DFT results

ThNBr (P4/nmm) by r2SCAN+D4 -> volume 21.5 Å³ per atom
ReTe2 (P2_1/c) by r2SCAN+rVV10 -> volume 23.0 Å³ per atom
Ba3SrSn3Si (Imm2) by PBEsol -> volume 35.0 Å³ per atom
KInH3 (Pm-3m) by PBEsol -> volume 14.7 Å³ per atom